DFT results

Task: estimate the r2SCAN meta-GGA result for PS3Sc4 (Pm-3m).
Answer: rigidity modulus 67 GPa and modulus of elasticity 166 GPa

Task: estimate the r2SCAN meta-GGA result for Mg2Pt5Ge (Cmmm).
Answer: rigidity modulus 78 GPa and modulus of elasticity 205 GPa

Q: What does r2SCAN+rVV10 give for pseudobrookite-type O5Sc2Ti?
A: The rigidity modulus is 69 GPa and the modulus of elasticity is 184 GPa.

Task: estimate the r2SCAN+U result for Ni2V2O7 (C2/m).
Answer: rigidity modulus 49 GPa and modulus of elasticity 132 GPa

Task: estimate the r2SCAN meta-GGA result for Sc2Mg2Hf intermetallic (R-3m).
Answer: rigidity modulus 20 GPa and modulus of elasticity 54 GPa

Task: estimate the r2SCAN meta-GGA result for BaP3 (barium phosphide) (C2/m).
Answer: rigidity modulus 25 GPa and modulus of elasticity 64 GPa

Q: What does r2SCAN meta-GGA give for SrAu2S2 (strontium gold sulfide) (I41/amd)?
A: The rigidity modulus is 14 GPa and the modulus of elasticity is 37 GPa.

Task: estimate the r2SCAN meta-GGA result for YbCl2 (ytterbium(II) chloride) (Pbca).
Answer: rigidity modulus 19 GPa and modulus of elasticity 48 GPa

Q: What does r2SCAN+rVV10 give for CdInPS (R3m)?
A: The rigidity modulus is 25 GPa and the modulus of elasticity is 67 GPa.

Q: What does r2SCAN+rVV10 give for Bi2S2Se (Pnma)?
A: The rigidity modulus is 17 GPa and the modulus of elasticity is 43 GPa.

Q: What does r2SCAN meta-GGA give for NiTi4V7O28 (nickel titanium vanadium oxide) (R3)?
A: The rigidity modulus is 35 GPa and the modulus of elasticity is 88 GPa.

Q: What does r2SCAN meta-GGA give for Dy3Pt7Ge4 (dysprosium platinum germanide) (C2/m)?
A: The rigidity modulus is 57 GPa and the modulus of elasticity is 153 GPa.

Q: What does r2SCAN meta-GGA give for PbCd2Cl6 (P-31m)?
A: The rigidity modulus is 12 GPa and the modulus of elasticity is 32 GPa.

Task: estimate the r2SCAN meta-GGA result for KSrNb2O6 (P4/mmm).
Answer: rigidity modulus 111 GPa and modulus of elasticity 279 GPa

Task: estimate the r2SCAN+rVV10 result for LiLa(CN2)2 (P21/m).
Answer: rigidity modulus 27 GPa and modulus of elasticity 74 GPa

Task: estimate the r2SCAN meta-GGA result for perovskite strontium cerate.
Answer: rigidity modulus 54 GPa and modulus of elasticity 142 GPa

Q: What does r2SCAN meta-GGA give for CMn6NZn2 (P4/mmm)?
A: The rigidity modulus is 79 GPa and the modulus of elasticity is 194 GPa.

Task: estimate the r2SCAN meta-GGA result for ZrTi2Co3 intermetallic (P-3m1).
Answer: rigidity modulus 77 GPa and modulus of elasticity 196 GPa

Task: estimate the r2SCAN meta-GGA result for Sc17SnB36 (scandium tin boride) (R-3m).
Answer: rigidity modulus 190 GPa and modulus of elasticity 429 GPa

Task: estimate the r2SCAN meta-GGA result for SrHfP2 (strontium hafnium phosphide) (R-3m).
Answer: rigidity modulus 58 GPa and modulus of elasticity 140 GPa

Task: estimate the r2SCAN+D4 result for GaSeSi (R-3m).
Answer: rigidity modulus 25 GPa and modulus of elasticity 61 GPa

Q: What does r2SCAN meta-GGA give for ScTi5N4 (scandium titanium nitride) (C2/m)?
A: The rigidity modulus is 134 GPa and the modulus of elasticity is 330 GPa.

Q: What does r2SCAN meta-GGA give for Zr3SnO8 (zirconium tin oxide) (P-1)?
A: The rigidity modulus is 81 GPa and the modulus of elasticity is 214 GPa.

Task: estimate the r2SCAN meta-GGA result for PaCr2B6 (protactinium chromium boride) (Immm).
Answer: rigidity modulus 230 GPa and modulus of elasticity 538 GPa